Calculated properties

We ran RPBE on Mn diffusion along the Σ19 (331)[1-10] symmetric tilt grain boundary in fcc Cu (remark: the same calculation in r2SCAN missed its lab check) and found that its activation energy including any defect formation (along [1-10]) is 1.07 eV, its activation energy including any defect formation (along [11-6]) is 1.26 eV, its activation energy in the easiest direction minus the bulk's is -0.58 eV and its activation energy in the easiest direction minus the bulk's, plus the segregation energy is -0.73 eV. We ran DFT (PBEsol) on boundary diffusion of W in hcp Ru along the (112̄3)[11̄00] symmetric tilt boundary (remark: the same calculation in r2SCAN missed its lab check) and found that its activation energy including any defect formation (along [1-100]) is 2.95 eV and its activation energy including any defect formation (along [11-2-2]) is 3.24 eV. We ran RPBE on As diffusion along the Σ5 (310)[001] symmetric tilt grain boundary in fcc Rh (remark: the same calculation in r2SCAN missed its lab check; may depend on the cell's width) and found that its activation energy including any defect formation (along [001]) is 1.47 eV, its activation energy including any defect formation (along [1-30]) is 1.85 eV, its activation energy in the easiest direction minus the bulk's is -1.08 eV and its activation energy in the easiest direction minus the bulk's, plus the segregation energy is -2.04 eV. We ran r2SCAN meta-GGA on Nb diffusion along the Mo Σ13(431)[1̄11] symmetric tilt GB (bcc) (remark: this method missed its lab check) and found that its activation energy including any defect formation (along [-111]) is 3.29 eV, its activation energy including any defect formation (along [2-57]) is 3.56 eV, its activation energy in the easiest direction minus the bulk's is -1.15 eV and its activation energy in the easiest direction minus the bulk's, plus the segregation energy is -1.45 eV.